Calculated properties

| Compound | System | Method | Remark | Result |
|---|---|---|---|---|
| chlorine-passivated germanium (110) surface | neutral In atom on Ge's site, 1.36 nm² supercell | rev-vdW-DF2//r²SCAN+rVV10 | r2SCAN+rVV10 missed its lab check; includes the strain of a crowded layer | energy change on moving the atom from the sixth layer to the top layer -0.45 eV; segregation energy, 6th atomic layer → 2nd atomic layer (negative = favourable) -0.13 eV; E_seg(6→3), negative = favourable -0.07 eV; segregation energy from layer 6 to layer 4, negative if favorable -0.06 eV; E_seg, layer 6 → top layer, with loss of that site's Cl as ½ Cl2 (negative for favourable segregation) 0.73 eV |
| clean AlAs(110) | neutral Sn atom on Al's site, 1.36 nm² cell | rev-vdW-DF2//r²SCAN+rVV10 | r2SCAN+rVV10 missed its lab check | energy change on moving the atom from the sixth layer to the top layer -1.06 eV; segregation energy, 6th atomic layer → 2nd atomic layer (negative = favourable) -0.37 eV; E_seg(6→3), negative = favourable -0.29 eV; segregation energy from layer 6 to layer 4, negative if favorable -0.19 eV |